rev-vdW-DF2 gives the reaction Ti(CH3CH(CH3)O)3(NH2)* + H* → Ti(CH3CH(CH3)O)2(NH2)* + CH3CH(CH3)OH* on N/Ti-terminated TiN(100) (remark: the saddle is only one stage's, and another may be higher; DFT didn't follow the whole path) a Ti-O distance in the transition state (breaking bond) of 3.70 Å, a O-H distance in the transition state (forming bond) of 0.99 Å, a magnitude of the transition state's imaginary frequency (rigid slab) of 109 cm-1, a net Bader charge on the adsorbate in the transition state of -0.33 e and a zero-point correction to the forward barrier of 0.11 eV. ωB97M-V//r2SCAN+rVV10 gives the reaction B2H6 → B2H6* (in which its B-H bond parts) on OH-terminated amorphous Al$_{2}$O$_{3}$ (7.2 OH nm⁻²) (1.11 nm² of surface per supercell) (remark: not checked against measurements; one patch of a glass that a learned potential made; other bonds change too; the slab has a lower form) a reaction energy (from the separated reactants to the adsorbed products) of -0.94 eV. LAK ΔSCF on r2SCAN geometries gives an O atom (neighbours Ga at 1.82 Å (which has 4 O), Zn at 1.90 Å (4 O), Zn at 2.05 Å (4 O); 2.6 Å from the defect) at interstitial H (charge -1; as H on metal; nearest metals In at 1.8 Å, In at 1.9 Å, Ga at 3.1 Å, Ga at 3.2 Å and Zn at 3.4 Å) in amorphous InGaZnO$_{4}$ (remark: not checked against measurements; a learned potential made the glass; usually not the lowest form at this charge; includes a lasting rearrangement of the glass; without the cell's charged background, about 0.2 eV higher per unit of positive charge) a core-level O 1s binding-energy shift (relative to its element's mean in the defect-free film) of -0.13 eV. HSE06 on r2SCAN geometries gives an O atom (bonded to 2 Ga and 1 Zn at 1.88 to 1.92 Å) in amorphous Ga-Zn oxide (Ga:Zn = 5:1) (defect-free, quenched sample 2) (remark: such values missed their lab check; a learned potential made the glass) a quadrupole coupling C_Q of ¹⁷O of 4.11 MHz. rev-vdW-DF2 predicts that Al(CH$_{3}$O)Cl* on Al-terminated Al$_{3}$Ta(110) has a Al-Cl bond length within the adsorbate of 2.14 Å. ωB97X-D3(BJ) predicts that gaseous Al(CH2tBu)Cl2 (name: dichloro(neopentyl)aluminium) has a Al-C distance (center to ligand) of 1.933 Å, a Al-Cl distance (center to ligand) of 2.093 Å, a smallest C-Al-Cl angle of 121 degrees, a largest C-Al-Cl angle of 124 degrees and a Cl-Al-Cl angle of 115 degrees. optB88-vdW//rev-vdW-DF2 gives F* on Rh(111) (remark: the same calculation in rev-vdW-DF2 missed its lab check on binding energies) a harmonic free energy of adsorption at 10 Pa (200 °C) of -2.76 eV, a harmonic free energy of adsorption at 10 Pa (300 °C) of -2.56 eV and a harmonic free energy of adsorption at 10 Pa (400 °C) of -2.36 eV. RPBE + transition-state theory with a kT/h prefactor predicts that a Si DB with three O nearest neighbours near the interface of SiO$_{2}$/4H-SiC, polar faces (4.6 Å into the amorphous SiO2 from interface 1, the Si face, (0001), of 4H-SiC against SiO2, total charge 0, reaction: Si• + NH3 → Si-NH2 + H) (remark: one path at one site in one model; the bonds that change differ from those named; not checked against measurements) has a log10 of the zero-point-corrected reverse rate per second (at 125 °C) of 8.4 and a log10 of the zero-point-corrected reverse rate per second (at 400 °C) of 10.5. HSE06-D3(BJ)//r2SCAN+rVV10 with a ωB97M-V cluster correction gives the etch step (*N)2(*NH)SiF + HF(g) + HF(g) → (*N)2SiF2···*NH2 + HF(g) (HF adding across the Si-N back bond (to *NH), with a second HF as the proton's relay) on β-Si3N4(0001) with 6.0 OH and 6.0 NH per nm² (1.50 nm² cell) (remark: r2SCAN+rVV10 missed its lab check on barriers; a higher saddle may lie on the way; the surface is metastable, as it has a lower form) an activation barrier (from the adsorbed state) of 0.80 eV, a transition-state energy (relative to the separated reactants) of -0.20 eV, a reverse barrier (from an intermediate) of 0.23 eV and an overall barrier (largest rise from any state to a later one, desorption included) of 1.31 eV. r2SCAN+rVV10 gives (Y, F) co-substituted perovskite SrHfO$_{3}$ (1 Y on Hf sites and 1 F on O sites per 8 formula units) (most stable configuration found, fully relaxed, P1 symmetry, pseudocubic a ≤ b ≤ c) (remark: not checked against measurements; includes local shifts around the defects) a mean polar displacement of Hf along a of 0.014 Å, a mean polar displacement of Hf along b of 0.001 Å, a mean polar displacement of Hf along c of 0.006 Å and an ionic polarization from formal charges of 1.3 μC/cm². ωB97M-V//ωB97X-D3(BJ) gives the gas-phase dissociative ionization e⁻ + GaH(NMe2)2 → Ga(NMe2)2 + H⁺ + 2 e⁻ (remark: not checked against measurements) a thermochemical threshold energy at 0 K of 16.95 eV. LAK + Boltzmann transport gives MoO$_{3}$/Mo(110) interface with a thin melt-quenched MoO$_{3}$ layer on bcc Mo (layer areal density 43 atoms/nm², average of 2 samples, 112 Å² in-plane cell) (remark: the same calculation in r2SCAN missed its lab check; a learned potential made the layer; a lower electronic state was found but not used) a diffuseness 1 - p of electron scattering (share of drift momentum lost, 0 if specular) of 0.597, an added resistivity times thickness per surface of a thick film (averaged over current directions) of 6.50 μΩ cm nm, an added resistivity times thickness per surface of a thick film (current along [001]) of 8.32 μΩ cm nm and an added resistivity times thickness per surface of a thick film (current along [1-10]) of 4.68 μΩ cm nm. r2SCAN+rVV10 gives an O atom (bonded to C) of gaseous formic acid (HCOOH) (free gas-phase molecule) a bond length O-C of 1.20 Å. HSE predicts that a carbon-on-oxygen substitution next to the oxygen vacancy (C$_{O}$–V$_{O}$) in monoclinic hafnium oxide (charge +1, spin 1/2, on the O site with 4 Hf at a mean 2.20 Å and the O site with 3 Hf at a mean 2.08 Å, about C1 symmetry, nucleus: O with 4 Hf at 2.14 to 2.26 Å, 2.59 Å from the atom with the most spin) (remark: this charge is never the stable one) has an isotropic ¹⁷O hyperfine coupling a of -28.3 MHz, an axial ¹⁷O hyperfine coupling b (A∥ = a + 2b) of -9.75 MHz, a quadrupole coupling eQVzz/h of ¹⁷O of 0.88 MHz, a field-gradient asymmetry η of 0.86, a net spin on the atom (in its Voronoi cell) of 0.063 electrons and a net s spin on the atom (in its PAW sphere) of 0.004 electrons. r2SCAN+rVV10 gives wurtzite GaN with titanium substituted on 12.5% of cation sites and a compensating cation-vacancy concentration of 4.17% of cation sites (stress-free, Ga$_{40}$Ti$_{6}$N$_{48}$ SQS supercell, one configuration) a mean Bader charge of Ga of 1.67 e, a mean Bader charge of Ti of 2.03 e and a mean Bader charge of N of -1.64 e. ωB97M-V//r2SCAN+rVV10 predicts that the reaction C3H9Si* + H2 → C3H10Si + H* at a full inhibitor layer of (dimethylamino)trimethylsilane (bound by SiMe3(NMe2) + H* → SiC3H9* + C2H7N; 2.8 per nm²) on OH-terminated amorphous SiO$_{2}$ (4.1 OH nm⁻²) (1.45 nm² of surface per supercell) (remark: r2SCAN+rVV10 missed its lab check on layers' densities and losses; one patch of a glass that a learned potential made; the slab has a lower form) has an activation barrier (from the adsorbed state) of 2.63 eV, a transition-state energy (relative to the separated reactants) of 2.59 eV, a reaction energy (from the separated reactants to the adsorbed products) of 0.83 eV, a reaction energy (from the separated reactants to the separated products) of 1.29 eV and a desorption energy of the gaseous product of 0.46 eV. optB88-vdW//rev-vdW-DF2 gives Al(CH$_{3}$CH(CH$_{2}$)CH$_{3}$)2(MeC(NMe)2)* dissociation to Al(CH$_{3}$CH(CH$_{2}$)CH$_{3}$)(MeC(NMe)2)* + CH$_{3}$CH(CH$_{2}$)CH$_{3}$* on Al/Ni-terminated NiAl(110) (Me-amd: N,N'-dimethylacetamidinate) (remark: the same calculation in rev-vdW-DF2 missed its lab check) an activation barrier from the adsorbed reactant of 0.30 eV and an energy of the transition state relative to the gas-phase reactant of -1.36 eV. PBE0-D3(BJ) predicts that the gas-phase reaction SnFCl3 → SnFCl2 + Cl has a Sn-Cl distance to the leaving ligand in the reactant of 2.282 Å, a total Wiberg-Mayer bond order to the leaving ligand of 0.88, a relaxed force constant of the bond that breaks of 259 N/m, a Bader charge on the leaving ligand in the reactant of -0.51 e and an electronic dissociation energy to unrelaxed fragments of 352 kJ/mol. r2SCAN ΔSCF gives a Zn atom (neighbours O at 1.87, 2.02 and 2.31 Å; H at 1.60 Å; nearest metal Zn at 2.88 Å; 1.6 Å from the defect) at an O vacancy holding one H (charge +1; as H on metal; the missing O was bonded to 3 In and 1 Zn; nearest metals Zn at 1.8 Å, In at 2.2 Å, In at 2.3 Å, In at 2.5 Å and In at 3.6 Å) in In-Ga-Zn oxide (amorphous, 5:1:3 metal atomic ratio) (remark: not checked against measurements; a learned potential made the glass; without the cell's charged background, about 0.2 eV higher per unit of positive charge) a core-level Zn 2p binding-energy shift (relative to its element's mean in the defect-free film) of 0.83 eV. rev-vdW-DF2 gives interstitial C at the coincidence interface of C54 TiSi2(001) with two sheets of graphene (one solute atom per 0.59 nm², matched at 1:4 surface cells, rotated by 0.1°, graphene strained by -2.8% and -3.4%, with a the shortest axis and c the longest) (remark: the same calculation in r2SCAN missed its lab check; an idealized interface, with no sites tried inside the graphene) a Rice-Wang change in the work of separation per solute atom (negative if embrittling) (solute on the TiSi2 fracture surface) of -0.30 eV. LAK on r2SCAN geometries gives an O atom (bonded to 1 In and 3 Zn at 1.91 to 2.19 Å) in In-Ga-Zn oxide (amorphous, 5:1:6 metal atomic ratio) (defect-free, melt-quenched sample 1) (remark: such values missed their lab check; a learned potential made the glass) a quadrupole coupling C_Q of ¹⁷O of 1.30 MHz. r2SCAN+rVV10 gives wurtzite-structure AlN with 4.17% of its cation sites occupied by Y (single-domain, fully relaxed Al$_{46}$Y$_{2}$N$_{48}$ supercell, one special quasi-random structure) (remark: not checked against measurements) a piezoelectric constant e33 of 1.59 C/m², a piezoelectric constant e31 of -0.63 C/m², a piezoelectric constant e15 of -0.35 C/m² and a piezoelectric constant e31,f of a clamped film of -1.13 C/m². r2SCAN+rVV10 predicts that polar orthorhombic (Pca21) ZrO2 with Y on 3.12% of the cation sites and Nb on 3.12% of the cation sites (stress-free, one quasi-random Zr30YNbO64 cell, uniform polarization reversal with oxygen crossing the cation planes, through Pbcm) (remark: not checked against measurements) has a switching barrier of 128.0 meV per formula unit, an energy of the reversed state relative to the start, with the dopants left in place of 0.2 meV per formula unit and a spontaneous polarization (half the charge switched along c) of 66.7 μC/cm². HSE predicts that Nb on C's site in C (space group Fd-3m) (in its lowest form at each charge) has a relaxation volume (charge 0) of 15.0 Å³, a slope of the formation energy with tensile biaxial strain in the (001) plane (charge 0, minimum over orientations) of -819 meV/%, a slope of the formation energy with tensile biaxial strain in the (001) plane (charge 0, maximum over orientations) of -693 meV/%, a slope of the formation energy with tensile strain under uniaxial stress along [110] (charge 0, minimum over orientations) of -405 meV/% and a slope of the formation energy with tensile strain under uniaxial stress along [110] (charge 0, maximum over orientations) of -343 meV/%. ωB97M-V//r2SCAN+rVV10 gives the reaction SiMe3(NMe2) → SiC5H15N(H)* (in which the surface's O-H bond parts, with what it took from the surface in brackets; SiMe3(NMe2) = (dimethylamino)trimethylsilane) on hydroxylated rutile SnO2(110), with 4.7 terminal OH and 4.7 bridging OH per nm² (1.29 nm² of surface per supercell) (remark: not checked against measurements; sensitive to the slab's thickness) a reaction energy (from the separated reactants to the adsorbed products) of -1.02 eV. r2SCAN+rVV10 predicts that a 6-atom Ir cluster on bare WC(0001), ending in W (lowest heaped or upright form) has a shortest Ir-Ir distance within the cluster of 2.47 Å, a shortest distance to a surface W atom of 2.51 Å, a net Bader charge on the cluster of -3.28 e, a net Hirshfeld spin moment on the cluster of 0.0 μB and an adhesion energy against the free cluster frozen in this shape (positive if bound) of 24.18 eV. HSE06 ΔSCF on r2SCAN geometries gives a hydrogen interstitial next to a hydrogen interstitial (H$_{i}$–H$_{i}$) in magnesium oxide (charge 0, atom: O with 1 H at 1.11 Å and 3 Mg at 1.92 to 1.93 Å, 1.1 Å from the defect) (remark: such values missed their lab check) a core-level O 1s binding-energy shift (relative to the perfect crystal) of -0.21 eV. RPBE//r2SCAN+rVV10 predicts that the reaction BH3(g) → BH2* + H* (dissociative adsorption) at two neighbouring atoms of a step's edge (bare Si and bare Si) on otherwise H-covered Si(001)-2×1 with unrebonded SB steps (4.73 nm² cell) (remark: not checked against measurements) has an adsorption energy before reaction (negative if bound) of -0.71 eV and a reaction energy (from the separated reactants to the product) of -1.52 eV. HISS predicts that an N vacancy near the interface of Si3N4 on the polar faces of Al0.25Ga0.75N (3.7 Å into the amorphous Si3N4 from interface 2, the N face, (000-1), of Al0.25Ga0.75N against Si3N4, at a site bonded to 3 Si) (remark: one site in one model; a metastable level in HSE06; the glass itself may hold the carrier; includes a wider rearrangement of the stack; the defect moves or rebonds away from this site; not converged with the cell's size; the same calculation in HSE06 missed its lab check) has a transition level above valence band of Al0.25Ga0.75N (+3/+2) of 3.86 eV. r2SCAN+rVV10 gives Si-doped tetragonal ZrO$_{2}$ (P42/nmc) with 6.25% of the cation sites substituted (epitaxially strained to the (001) plane of the polar phase at 0% biaxial strain, in its own lowest-energy orientation, single Zr$_{30}$Si$_{2}$O$_{64}$ SQS) (remark: the tetragonal cell is distorted, and is tetragonal only on average) a volume per cation site of 33.80 Å³ and a mean in-plane stress (positive if tensile) of 1.0 GPa. r²SCAN predicts that P42/nmc-phase ZrO$_{2}$ whose cation sites are 6.25% Al and whose O sites are 1.56% vacant, the vacancies compensating the dopant (epitaxially strained to the (001) plane of the polar phase at -3% biaxial strain, in its own lowest-energy orientation, single Zr$_{30}$Al$_{2}$O$_{63}$ SQS) (remark: not checked against measurements) has a theoretical band gap (counting any defect levels) of 4.23 eV. r2SCAN on r2SCAN+rVV10 geometries gives an unsupported ultrathin film of rutile-phase TiO$_{2}$ (P42/mnm) consisting of 6 cation planes parallel to (100) (in-plane lattice: relaxed, reference area: as cut, surfaces: bare) (remark: not checked against measurements; these methods wrongly put other TiO2 phases below rutile) an energy relative to the bulk rutile (P42/mnm) phase of 249.9 meV per cation.